formula, case, functional, remark, result
dimerized Si(100)-(2×1) with one NH2 at the same end of every dimer in the row and one H at the opposite end, "etch step (*Si)2(*SiH)Si(NH2) + HF(g) + H2O(g) → (*Si)2(*SiH)SiF + H2O(g) + NH3(g) (HF replacing NH2, with H2O as the proton's relay), supercell cross-section 1.18 nm²", HSE06-D3(BJ)//r2SCAN+rVV10, "its k-points omit Γ, so the gap may be too wide", "computed gap of the thin slab with its surface states (before the step) 1.96 eV; highest occupied level of the slab (before the step, relative to vacuum) -4.84 eV; lowest unoccupied level of the slab (before the step, relative to vacuum) -2.87 eV; computed gap of the thin slab with its surface states (after the step, with any gaseous product gone) 1.99 eV; highest occupied level of the slab (after the step, with any gaseous product gone, relative to vacuum) -5.05 eV; lowest unoccupied level of the slab (after the step, with any gaseous product gone, relative to vacuum) -3.07 eV"
α-cristobalite SiO2(101) with 4.9 single silanols per nm², "etch step (*O)SnF3 + HCl(g) → *OH + SnClF3(g) (HCl breaking the last Sn-O back bond; once the site has reacted with 2 HF; Sn in place of the reacting Si atom; the site also has a dative bond to *OH), 1.63 nm² cell", r2SCAN+rVV10, the saddle covers only part of the step, computed gap of the thin slab with its surface states (at the transition state) 4.71 eV